a free-standing (110) film of 8 cation layers cut from polar orthorhombic (Pca21) HfO2, polar axis c, with 1 × (O added as a peroxide) on each face per 36 Å² cell; HSE06 on r2SCAN+rVV10 geometries (remark: not checked against measurements; the k-mesh can miss a band edge); ionization potential (IP) at the face with the higher vacuum level: 7.73 eV; ionisation energy I measured to the lower of the slab's two vacuum levels: 5.78 eV; electron affinity E_ea of the termination with the higher vacuum energy: 3.75 eV; EA (lower-vacuum-level face): 1.80 eV; calculated bandgap energy (counting any surface states): 3.99 eV
amorphous In-Zn oxide (In:Zn = 1:3), O atom (bonded to 2 In and 2 Zn at 1.95 to 2.22 Å), defect-free, quenched sample 4; r2SCAN with semicore states (remark: such values missed their lab check; a learned potential made the glass; the sign means little, as η is near 1); nuclear quadrupole coupling constant C_Q of ¹⁷O: -1.77 MHz
solid Ga(dmap)2(Me), molecular crystal in the P-1 structure, primitive cell of 2 formula units; r2SCAN-D4//rev-vdW-DF2 (remark: the same calculation in rev-vdW-DF2 missed its lab check on differences between like compounds); static-lattice sublimation energy: 101.1 kJ mol⁻¹; heat of sublimation at 298 K: 96.1 kJ mol⁻¹; dispersion component (D4) of the static energy of sublimation: 63.0 kJ mol⁻¹
low-density a-InGaZnO4 model with ρ = 4.75 g·cm⁻³, O atom (of a hydroxyl; neighbours Zn at 2.02 Å (which has 4 O), Zn at 2.12 Å (4 O), In at 2.15 Å (5 O); H at 0.978 Å; 0.98 Å from the defect) at interstitial H (charge +1; as a hydroxyl; nearest metals Zn at 2.3 Å, Zn at 2.4 Å, In at 2.6 Å, Zn at 2.7 Å and Ga at 2.9 Å), 1 eV broadening, energies calibrated against the measured ZnO peak; r2SCAN with half a core hole (remark: such values missed their lab check; a learned potential made the glass); O K-edge absorption onset at a cross section of 0.25 Mb: 533.71 eV; centroid energy of the O K-edge absorption spectrum between 528 and 548 eV: 540.23 eV; X-ray absorption peak energy E_p (O K edge, 1st of 3 peaks): 536.1 eV; position of the 2nd of 3 oxygen K-edge absorption peaks: 539.5 eV; O K-edge XANES peak position (peak 3 of 3): 545.1 eV
the reaction Mo(CH3C(CH2)(CH3)N)* → Mo* + CH3C(CH2)(CH3)N* on Mo(111); rev-vdW-DF2; breaking Mo-N bond distance at the TS: 2.99 angstrom; absolute value of the transition-state imaginary frequency, frozen slab: 33 cm⁻¹; net adsorbate charge at the transition state from Bader analysis: -1.37 e; zero-point energy contribution to the forward activation barrier: -0.04 eV
organosilicate glass (SiCOH) with CH2 as a quarter of its bridges (modelled as Si32C16O48H32), one H2O molecule, at one cell's bottleneck, in a ring of 9 Si, 1 C and 8 O atoms, centred 2.16 Å from the nearest atom of the undisturbed glass, closest contact H to O 1.68 Å; transition-state theory on r2SCAN+rVV10 (remark: not checked against measurements; the glass is a bond-switching model; may hold only below about 10^4 Pa; uncertain by an order of magnitude or more; a real film may be far more permeable); decimal logarithm of the permeability P (mol m⁻¹ s⁻¹ Pa⁻¹) of that simulation cell in the dilute-gas limit at 25 °C: -22.5
gas-phase abstraction reaction of RhCl(CO)2 with CH3 to give Rh(CO)2 and CH3Cl; transition-state theory with Eckart tunneling on ωB97M-V//ωB97X-D3(BJ) (remark: not checked against measurements; the pair may be trapped as a complex); log10(k_∞/k_coll) at 100 °C: -8.5; log10(k_∞/k_coll) at 200 °C: -7.6; log10(k_∞/k_coll) at 300 °C: -7.0; log10(k_∞/k_coll) at 400 °C: -6.6
zincblende Si0.5Ge0.5 (space group F-43m, #216), H_i–O_i pair, an ordered alloy, charge 0, spin 1/2, about Cs symmetry, nucleus: Si with 4 Ge at 2.40 Å, 5.98 Å from the atom with the most spin; HSE06 (remark: this charge is never the stable one; the isotropic part lacks core polarization); ²⁹Si A-tensor principal component of least magnitude: -22.6 MHz; median-magnitude eigenvalue of A(²⁹Si): -23.6 MHz; largest-magnitude principal value of the ²⁹Si hyperfine tensor: -31.5 MHz
H interstitial in amorphous In-Ga-Zn-O (In:Ga:Zn = 3:1:1), charge -1, H bonded to an O whose neighbours are Zn at 2.10 Å, In at 2.21 Å, In at 2.30 Å, next O at 2.17 Å from the H; r²SCAN (remark: a learned potential made the glass; this method's wavenumbers just missed their lab check); harmonic wavenumber of the O–H stretching mode: 3684 cm⁻¹; O-H bond length: 0.968 angstrom; Bader atomic charge of H: 0.58 e
reaction RhCp(CO)* → Rh(Cp)* + CO* on Rh(111); optB88-vdW//rev-vdW-DF2 (remark: the same calculation in rev-vdW-DF2 missed its lab check); intrinsic activation energy of the surface step, from the adsorbed reactant: 0.14 eV
polar orthorhombic ZrO2 (space group 29) with cation-site In at 6.25% and compensating O vacancies on 1.56% of the O sublattice, biaxially strained (0%) (111) film, one Zr30In2O63 special quasi-random supercell, monodomain state, direction 1 the long axis and direction 3 the polar axis, with P measured from fluorite; LDA (remark: not checked against measurements); elastic stiffness constant C11: 381 GPa; elastic stiffness constant C22: 382 GPa; elastic stiffness constant C33: 376 GPa; elastic stiffness constant C23: 135 GPa; elastic stiffness constant C13: 129 GPa; elastic stiffness constant C12: 161 GPa
one Ru atom filling a single Al vacancy 4.2 Å beneath the Al/Ni-terminated (110) facet of NiAl; rev-vdW-DF2 (remark: this method missed its lab check on pure metals); substitutional formation energy E_form (Ru supplied by solid ruthenium, Al removed to solid aluminum): 2.05 eV